Calculated properties

At the GGA-PBEsol level, K2WAgCl6 (#225) shows a density of states within about 0.2 eV of the Fermi level of 1.266 states/eV per atom.
According to PBE+D4, KLaBi (I4/mmm) (+6.75% shear strain between [001] and [100]) has a density of states within about 0.2 eV of the Fermi level of 0.669 states/eV per atom.